Computed values

Q: What does r²SCAN+D3(BJ) give for monoclinic C26H16O2 (P2_1/c) (under biaxial strain of +2% in the (010) plane)?
A: The longest C–X distance (X = first-shell neighbor) is 1.446 Å.

Q: What does r²SCAN+D3(BJ) give for triclinic C8H12N4 (P-1) (at a pressure of 1 GPa)?
A: The longest C–X distance (X = first-shell neighbor) is 1.529 Å and the dilatation ΔV/V is -7.793 %.

Q: What does r²SCAN+D3(BJ) give for monoclinic C2H6N4Se2 (P2_1/c) (under biaxial strain of +1% in the (001) plane)?
A: The longest C–X distance (X = first-shell neighbor) is 1.484 Å.

Task: estimate the r2SCAN result for Ti2TaMoC3 (P-1) (+1% biaxial strain in the (010) plane).
Answer: longest C–X distance (X = first-shell neighbor) 2.248 Å and perpendicular strain ε⊥ along the (010) normal -0.661 %

Task: estimate the HSE06+D3 result for monoclinic Br6C6 (P2_1/c) (under biaxial strain of -0.75% in the (100) plane).
Answer: longest C–X distance (X = first-shell neighbor) 1.397 Å and perpendicular strain ε⊥ along the (100) normal 0.434 %

Task: estimate the HSE06+D3 result for monoclinic C3H5AuClN (P2_1/m) (at a pressure of 4 GPa).
Answer: longest C–X distance (X = first-shell neighbor) 1.151 Å and dilatation ΔV/V -20.06 %

Q: What does HSE06+D3 give for monoclinic C10H8I2N2Pt (C2/c) (at a pressure of 1.5 GPa)?
A: The longest C–X distance (X = first-shell neighbor) is 1.453 Å and the dilatation ΔV/V is -9.556 %.

Q: What does HSE06+D3 give for monoclinic C5H8O3S2 (P2_1/c) (at a pressure of 2 GPa)?
A: The longest C–X distance (X = first-shell neighbor) is 1.321 Å and the dilatation ΔV/V is -13.38 %.

Q: What does HSE06 give for triclinic C4H12I4N2 (P-1) (at a pressure of 1.5 GPa)?
A: The longest C–X distance (X = first-shell neighbor) is 1.090 Å and the dilatation ΔV/V is -14.51 %.

Q: What does r2SCAN give for monoclinic C5W3Zr3 (Cm) (under biaxial strain of +2% in the (001) plane)?
A: The longest C–X distance (X = first-shell neighbor) is 2.394 Å and the perpendicular strain ε⊥ along the (001) normal is -1.226 %.

Task: estimate the r2SCAN result for orthorhombic AgCNS (Pnnm) (+1% uniaxial strain along [001]).
Answer: longest C–X distance (X = first-shell neighbor) 1.172 Å and avg. transverse strain εT -0.267 %

Task: estimate the rVV10 result for triclinic C32H30O8S2 (P-1) (at a pressure of 0.5 GPa).
Answer: longest C–X distance (X = first-shell neighbor) 1.498 Å and dilatation ΔV/V -3.207 %